When CsLiZnTe2 (space group I-4m2, No. 119) is calculated with r2SCAN, the enthalpy of formation is -1.05 eV/atom.
We ran r2SCAN on Co3Pd (space group Pmmn, No. 59) (remark: doubtful: it includes the strain energy of another functional's geometry) and found that its enthalpy of formation is 0.01 eV/atom.
We ran rVV10 on C5H4F2OS2 (space group C2/c, No. 15) and found that its enthalpy of formation is -0.48 eV/atom.
We ran PBEsol on V3Rh3Co2 (space group Immm) and found that its enthalpy of formation is -0.28 eV/atom.
We ran HSE06 on Pb2HfSnO6 (space group P4/mmm, No. 123) (remark: doubtful: it includes the strain energy of another functional's geometry) and found that its enthalpy of formation is -2.01 eV/atom.
We ran r2SCAN on Ru3Al2B2 (space group Cmmm, No. 65) and found that its enthalpy of formation is -0.52 eV/atom.
When Bi2S2Se (space group Immm, No. 71) is calculated with r2SCAN, the enthalpy of formation is -0.37 eV/atom.
When Nb2Mo3 (space group R-3m) is calculated with RPA@r²SCAN, the enthalpy of formation is -0.13 eV/atom.
We ran PBEsol on HgZn6Te7 (space group R3m) and found that its enthalpy of formation is -0.35 eV/atom.
We ran SevenNet-0 (machine-learned potential) on W4Mn3 (space group R-3m, No. 166) and found that its enthalpy of formation is 0.02 eV/atom.
When RaSr2PdO5 (space group Immm, No. 71) is calculated with PBEsol, the enthalpy of formation is -2.12 eV/atom.
When LuFeNO (space group P4/mmm, No. 123) is calculated with rSCAN (remark: doubtful: it includes the strain energy of another functional's geometry), the enthalpy of formation is -1.70 eV/atom.